DFT results

compound, symmetry, system, theory, remark, result
ZrHfO₄, P4/mmm, at 10 GPa, MACE-MPA-0 (machine-learned potential), without LO-TO splitting, highest phonon wavenumber at q = 0 (without LO–TO splitting) 693 cm-1
RuIr₃Ni₂Si₃, P3m1, -2% uniaxial strain along [0001], PET-OMAD-S (machine-learned potential), -, elastic strain energy 2.410 meV atom⁻¹; uniaxial normal stress (compression negative) -2.623 GPa
Sc2PbZrO6, Pmn21, +1.5% uniaxial strain along [100], MACE-MPA-0 (machine-learned potential), -, cell volume per atom 13.0 Å^3/atom
BiAlO3, R3m, -3% biaxial strain in the (0001) plane, GLLB-SC, -, calculated Eg 5.01 eV
AlB₂As₃, P-3m1, at 0.5 GPa, PBE+D3(BJ), -, volume change -0.790 %
CsKH₂, R-3m, -, revTPSS, doubtful: it includes the strain energy of another functional's geometry, enthalpy of formation -0.23 eV atom⁻¹
SrSnO₂, P4mm, -, optB88-vdW, doubtful: the cell is unstable against strain in DFT, B0 41 GPa
TiSn₃S₇Se, P3m1, -2.4% uniaxial strain along [1-100], PET-OMat-S+D3(BJ) (machine-learned potential), -, elastic strain energy 4.639 meV atom⁻¹; uniaxial normal stress (compression negative) -2.808 GPa
Pb₂TiNbO₆, P4/mmm, -, GGA-PBEsol, -, enthalpy of formation -2.23 eV atom⁻¹
GeSbSe, Pnna, -1.5% biaxial strain in the (001) plane, PBE+D3(BJ), -, calculated Eg 0.98 eV
Cs₂GeCl₆, Fm-3m, -2.25% biaxial strain in the (001) plane, GGA-PBEsol, without LO-TO splitting, highest phonon wavenumber at q = 0 (without LO–TO splitting) 298 cm-1
WMo3S3Se5, P3m1, -, HSEsol, -, calculated Eg 0.76 eV